Formula	System	Functional	Remark	Result
polar o-HfO2 with 3.12% of the cations replaced by Be and 1.56% of the O sites left vacant as compensation	(001) film, 0% epitaxial strain, one Hf31BeO63 SQS supercell	r2SCAN+rVV10	-	CN_eff(Be) 3.0; mean interatomic distance from Be to its bonded neighbors 1.565 angstrom; CN_eff(Hf) 6.7; mean interatomic distance from Hf to its bonded neighbors 2.126 angstrom; CN_eff(O) 3.3; mean interatomic distance from O to its bonded neighbors 2.100 angstrom
polar o-HfO2 with 9.38% of the cations replaced by Be and 4.69% of the O sites left vacant as compensation	fully relaxed, single Hf29Be3O61 SQS	r2SCAN+rVV10	the polar phase is strongly distorted; a more distorted form of the stress-free polar phase is lower	CN_eff(Be) 3.6; mean interatomic distance from Be to its bonded neighbors 1.644 angstrom; CN_eff(Hf) 6.4; mean interatomic distance from Hf to its bonded neighbors 2.116 angstrom; CN_eff(O) 3.0; mean interatomic distance from O to its bonded neighbors 2.050 angstrom
(001) MgO/BeO superlattice in the rock-salt structure	P21 phase, 7/1 stacking of cation planes, no applied stress	r2SCAN+rVV10	not checked against measurements; functionals give different space groups	CN_eff(Be) 2.9; maximum beryllium offset with respect to its site in the ideal structure 0.61 angstrom; maximum oxygen offset with respect to its site in the ideal structure 0.32 angstrom
rutile-phase TiO2 doped substitutionally with 1 Be in place of Ti and interstitially with 2 H per 8 formula units	energetically preferred among sampled configurations, mechanically free, P1 structure	r2SCAN+rVV10	not checked against measurements; the rutile cell is partly reconstructed	CN_eff(Be) 3.8; maximum beryllium offset with respect to its site in the ideal structure 1.59 angstrom; maximum oxygen offset with respect to its site in the ideal structure 0.30 angstrom; ⟨H–X⟩ bond length 0.977 angstrom; shortest H–ligand distance 0.975 angstrom; CN_eff(H) 1
rutile TiO2 with 1 Be for Ti and 1 O vacancy in 12 formula units	lowest arrangement found, stress-free, space group P1	r2SCAN+rVV10	not checked against measurements	CN_eff(Be) 3; maximum beryllium offset with respect to its site in the ideal structure 0.88 angstrom; maximum oxygen offset with respect to its site in the ideal structure 0.20 angstrom